Computed values

Task: estimate the r2SCAN result for a S–H defect pair (S$_\text{O}$–H$_\text{i}$) in monoclinic hafnium dioxide (ground-state configuration in each charge state) (remark: not checked against measurements).
Answer: lowest eigenvalue of the elastic dipole tensor in charge state +1, with the Fermi level at the VBM (positive for lattice expansion) -1.2 eV, intermediate principal component of the defect elastic dipole in charge state +1, Fermi energy at the valence-band maximum, positive for a defect that expands the host 9.8 eV and largest principal elastic dipole component, q = +1, Fermi level referenced to and set at the VBM (positive sign for lattice dilation) 22.4 eV